According to DFT-PBEsol, InPd3 (space group Pm-3m) has a volume of 15.6 A^3/atom.